Calculated properties

| Compound | Symmetry | System | Functional | Remark | Energy of formation [eV per atom] | measured |
|---|---|---|---|---|---|---|
| ZrVSiGe | Pmm2, #25 | - | PBE | - | -0.31 | - |
| Ge5C3 | P-43m | - | PBE | - | 0.60 | - |
| YSc<sub>6</sub>AlN<sub>8</sub> | Pm, #6 | - | AM05 | doubtful: it includes the strain energy of another functional's geometry | -1.99 | - |
| RuCoNi<sub>2</sub> | C2/m, #12 | - | LAK | doubtful: it includes the strain energy of another functional's geometry | 0.43 | - |
| ZrGeO4 | P4/mmm | - | SevenNet-l3i5 (machine-learned potential) | - | -2.09 | - |
| MoSb2 | Pnnm | - | LDA | - | 0.21 | - |
| rock-salt germanium carbide | Fm-3m, #225 | - | PBE+D3(BJ) | doubtful | 1.11 | - |
| Ge<sub>11</sub>Si | P3m1, #156 | - | PBE | - | 0.02 | - |
| Ba<sub>3</sub>PBi | P-6m2, #187 | - | PBE+D3(BJ) | - | -0.74 | - |
| Pt<sub>3</sub>Zn<sub>3</sub>AlSn | Amm2, #38 | - | PBE | - | -0.40 | - |
| CuIn<sub>3</sub> | R-3m, #166 | - | PBEsol | - | 0.09 | - |
| TaNbO<sub>4</sub> | P2<sub>1</sub>/c, #14 | - | SevenNet-l3i5 (machine-learned potential) | - | -2.51 | - |
| W2V3C5 | I-4m2 | - | LDA | - | 0.27 | - |
| In<sub>2</sub>NTe | R-3m, #166 | - | PET-OMat-S (machine-learned potential) | - | 0.26 | - |
| ZrO<sub>2</sub> (zirconium(IV) oxide) | I4/m, #87 | - | PBEsol | - | -3.42 | ZrO2 (monoclinic, P21/c): formation enthalpy -1100.6 kJ/mol (298 K) |
| TiNbAlC | P-6m2 | P-6m2 order with 0% unlike pairs | PET-MAD-S 1.6 (machine-learned potential) | - | -0.72 | - |
| Ta<sub>2</sub>NbW<sub>2</sub>C<sub>5</sub> | R-3m, #166 | - | PBEsol | - | -0.32 | - |
| Ir<sub>3</sub>Co<sub>5</sub>Si<sub>8</sub> | Cm, #8 | - | PBEsol | doubtful: it includes the strain energy of another functional's geometry | -0.65 | - |
| ZrSi<sub>5</sub>C<sub>6</sub> | P3m1, #156 | - | SevenNet-0 (machine-learned potential) | - | -0.19 | - |
| T′-La<sub>2</sub>PdO<sub>4</sub> | - | - | PBEsol | - | -2.64 | - |
| Mo4SSe5Te2 | Pm | - | PBE | doubtful: it includes the strain energy of another functional's geometry | -0.57 | - |
| MgCdIn<sub>4</sub>O<sub>8</sub> | F-43m, #216 | - | r2SCAN+rVV10 | doubtful: it includes the strain energy of another functional's geometry | -1.98 | - |
| Ru<sub>6</sub>GeSi | R-3m, #166 | - | LDA | - | 0.09 | - |
| InGa2Al2Sb5 | Imm2 | - | SCAN | doubtful: it includes the strain energy of another functional's geometry | -0.17 | - |
| In4AlSbAs6 | C222 | - | PET-OMAD-S (machine-learned potential) | - | -0.10 | - |
| Cd<sub>2</sub>AsI | P-6m2, #187 | - | LDA | - | -0.23 | - |
| Al<sub>5</sub>InP<sub>6</sub> | P31m, #157 | - | PET-OMAD-S (machine-learned potential) | - | -0.50 | - |
| Ge<sub>7</sub>Si<sub>3</sub> | R3m, #160 | - | PBEsol | - | 0.02 | - |
| MgZn3O4 | Amm2 | - | PBEsol | - | -1.77 | - |
| NaAgSn | P63/mmc | - | SevenNet-0 (machine-learned potential) | - | -0.17 | - |
| TaNb<sub>2</sub>N<sub>3</sub> | I4/mmm, #139 | - | PET-OMAD-S (machine-learned potential) | - | -1.17 | - |
| ScInYN<sub>3</sub> | P-3m1, #164 | - | PET-OMAD-S (machine-learned potential) | - | -1.25 | - |